MACE-MPA-0 (machine-learned potential) predicts that Pd3Cu7 (C2/m) has a volume of 13.1 Å³/atom.